rev-vdW-DF2 predicts that HCOOH* → COOH* + H* on Mo(110) precovered with 3.6 PF₃/nm² (1.12 nm² cell) (remark: this method missed its lab check on clean surfaces' barriers; any barrier to entering the layer is left out) has an E_TS − E(gas-phase reactant) of -1.41 eV. optB88-vdW//rev-vdW-DF2 gives the reaction Ir(MeCp)(cod)* → Ir(cyclo[C(CH2)CHCHCHCH])(cod)* + H* on Ir(211) precovered with 1.1 (MeCp) per nm² (1.82 nm² cell, cod: 1,5-cyclooctadiene) (remark: the same calculation in rev-vdW-DF2 missed its lab check on clean surfaces' barriers) an E_TS − E(gas-phase reactant) of -3.12 eV. RPBE//rev-vdW-DF2 gives the reaction Ru(CH2CHCHCH2)(CO)3* → Ru(CH2CHCHCH)(CO)3* + H* on Ru(0001) precovered with 1.9 CH2CHCHCH2 per nm² (1.59 nm² cell) an E_TS − E(gas-phase reactant) of -0.67 eV and a transition-state destabilisation relative to the clean surface, both energies referenced to the gas (positive = less stable) of 0.61 eV. rev-vdW-DF2 gives bond cleavage in CH₃CH₂OH* to yield CH₃CH₂O* and H* on Rh(111) with an acetylacetonate adlayer of 1.9 ligands nm⁻² (1.57 nm² cell, acac: acetylacetonate) (remark: this method missed its lab check on clean surfaces' barriers; the barrier may be too high, as the path starts above the reactants' lowest state; any barrier to entering the layer is left out) an E_TS − E(gas-phase reactant) of 0.08 eV.